compound  system  theory  remark  sum of net atomic Bader charges over the adsorbate [e]  ΔΦ_ads [eV]  upper end of the adsorbate's harmonic vibrational spectrum [cm^-1]
MoO2(acac)2 adsorbed on Mo(110) precovered with 1.1 acac per nm²  1.75 nm² cell, acac: acetylacetonate  rev-vdW-DF2  the program warned about an electronic state; the search may have missed a lower arrangement of the layer  -3.23  -0.69  3108
HCO adsorbed on Ir(111) precovered with 2.5 Me-amd per nm²  1.61 nm² cell, Me-amd: N,N'-dimethylacetamidinate  rev-vdW-DF2  -  -0.38  -0.03  2807